According to HSE06 ΔSCF on r2SCAN+rVV10 geometries, a surface Al atom (bonded to 5 O, and to S of the adsorbate; 2.0 Å below the adsorbate-free surface's top heavy atom) beside intact adsorbed MeSH on amorphous Al2O3 with 7.2 OH groups/nm² (θ = 0.90 nm⁻²) (remark: its lab check passed, but had no case like this; one small patch, and a learned potential made the glass; the surface is metastable, as it has a lower form; its calibration, in a metal, may not carry over) has an Al 2p3/2 binding energy (referenced to the vacuum level of the adsorbate-free surface, calibrated to one measured line) of 79.80 eV.